Calculated properties

* TaW4MoC6 (P3m1): r2SCAN-L (remark: doubtful: it includes the strain energy of another functional's geometry) energy of formation 0.32 eV per atom
* MoBiF6 (R-3): r2SCAN meta-GGA energy of formation -2.56 eV per atom